First-principles data

Rb2PdF6 [P63mc] was studied in r2SCAN, where its root-mean-square displacement of Rb along one axis at 298 K equals 0.140 angstrom, its root-mean-square displacement of Pd along one axis at 298 K equals 0.112 angstrom and its root-mean-square displacement of F along one axis at 298 K equals 0.152 angstrom.

BaAg₂SiSe₄ [I222, no. 23] was studied in r2SCAN+rVV10, where its root-mean-square displacement of Ag along one axis at 298 K equals 0.177 angstrom, its root-mean-square displacement of Ba along one axis at 298 K equals 0.118 angstrom, its root-mean-square displacement of Si along one axis at 298 K equals 0.102 angstrom and its root-mean-square displacement of Se along one axis at 298 K equals 0.115 angstrom.

Within r2SCAN, Nb₂O₅ [P2₁2₁2₁, no. 19] is found to have a root-mean-square displacement of Nb along one axis at 298 K of 0.074 angstrom and a root-mean-square displacement of O along one axis at 298 K of 0.099 angstrom.

MnScInF6 [P312] was studied in r2SCAN+U, where its root-mean-square displacement of Mn along one axis at 298 K equals 0.152 angstrom, its root-mean-square displacement of Sc along one axis at 298 K equals 0.142 angstrom, its root-mean-square displacement of In along one axis at 298 K equals 0.199 angstrom and its root-mean-square displacement of F along one axis at 298 K equals 0.187 angstrom.

Within r2SCAN+rVV10, GeAsS [Pnna, no. 52] is found to have a root-mean-square displacement of Ge along one axis at 298 K of 0.107 angstrom, a root-mean-square displacement of As along one axis at 298 K of 0.109 angstrom and a root-mean-square displacement of S along one axis at 298 K of 0.131 angstrom.

K₃CrO₄ [Fmm2, no. 42] was studied in r2SCAN+U, where its root-mean-square displacement of K along one axis at 298 K equals 0.142 angstrom, its root-mean-square displacement of Cr along one axis at 298 K equals 0.099 angstrom and its root-mean-square displacement of O along one axis at 298 K equals 0.129 angstrom.

beta-Ti(H₂PO₄)(PO₄) was studied in r2SCAN+rVV10, where its root-mean-square displacement of Ti along one axis at 298 K equals 0.073 angstrom, its root-mean-square displacement of H along one axis at 298 K equals 0.197 angstrom, its root-mean-square displacement of P along one axis at 298 K equals 0.081 angstrom and its root-mean-square displacement of O along one axis at 298 K equals 0.116 angstrom.

PdVO₄ [I4₁md, no. 109] was studied in r2SCAN, where its root-mean-square displacement of Pd along one axis at 298 K equals 0.050 angstrom, its root-mean-square displacement of V along one axis at 298 K equals 0.082 angstrom and its root-mean-square displacement of O along one axis at 298 K equals 0.072 angstrom.